First-principles data

an NbOI2-type monolayer of NbOI2, at +4% strain along the halogen-bridged axis with the other axis held, uniform polarization reversal at fixed lattice by HSE06 on r2SCAN+rVV10 geometries (remark: not checked against measurements; not at this method's own saddle) → switching barrier 27.37 meV per 8-atom cell